DFT results

SevenNet-0 (machine-learned potential) predicts that Nb4Pt (C2/m) has a lowest zone-center optical phonon frequency (negative if imaginary) of 66.04 cm⁻¹.
BEEF-vdW predicts that the (10-10) surface of ZrPo (P63/mmc) (16.3 Å film) has a density of states N(E) averaged over approximately EF ± 0.2 eV of 0.684 states/eV per atom.